When one impact of a neutral 35 eV Ar atom on bare (1̄11)-oriented monoclinic HfO₂ surface (incident along the normal, on a line that passes 0.80 Å from O 1.2 Å below the top and 1.59 Å from Hf 1.2 Å below the top, slab at 0 K, depths below the host's highest atom, negative above it) is calculated with r2SCAN molecular dynamics (remark: one trajectory, not a mean), the E_kin of the slab at 1 fs is 0.00 eV, the E_kin of the slab at 6 fs is 0.00 eV, the E_kin of the slab at 11 fs is 0.00 eV, the E_kin of the slab at 16 fs is 0.02 eV, the E_kin of the slab at 21.3 fs is 0.68 eV and the E_kin of the slab at 29.2 fs is 9.52 eV.

We ran r2SCAN molecular dynamics on one impact of a neutral 14.3 eV Xe atom on clean (111) surface of platinum (incident at 45° from the normal, on a line that passes 1.40 Å from Pt at the top and 1.12 Å from Pt at the top, slab at 0 K, depths below the host's highest atom, negative above it) (remark: one trajectory, not a mean) and found that its E_kin of the slab at 89.9 fs is 0.79 eV, its E_kin of the slab at 93.6 fs is 1.27 eV, its E_kin of the slab at 130.5 fs is 3.78 eV, its E_kin of the slab at 171.8 fs is 3.41 eV, its E_kin of the slab at 232.2 fs is 2.14 eV and its E_kin of the slab at 272.6 fs is 2.15 eV.